Calculated properties

rev-vdW-DF2 run on reaction Ru(Cp)* + H* → Ru* + CpH* on Ru(10-15) (remark: this method missed its lab check; the saddle is only one stage's, and another may be higher; the barrier may be far too high, as the path may not begin at the reactant's lowest pose; DFT didn't follow the whole path) finished: activation barrier from the separately adsorbed reactants = 1.62 eV
optB88-vdW//rev-vdW-DF2 run on the reaction Rh(CH2CHCH2)(CO)2* + O* → Rh(CH2CHCH2)(CO)* + CO2* on Rh(211) (remark: the same calculation in rev-vdW-DF2 missed its lab check; the saddle is only one stage's, and another may be higher; DFT didn't follow the whole path) finished: activation barrier from the separately adsorbed reactants = 1.47 eV